Simulation summary

## Ta-Nb compound Ta3Nb8 (#12), (0 0 1) slab, film thickness 6.2 Å
SOGGA results
remark: doubtful: it includes the strain energy of another functional's geometry
surface energy: 2.93 J/m2